First-principles data

## PbZnI4 [R-3m]
PBE+D3(BJ) results
atomic volume: 36.0 Å³/atom

## YRu2Si2 [I4/mmm], at 12 GPa
DFT (PBEsol) results
atomic volume: 15.3 Å³/atom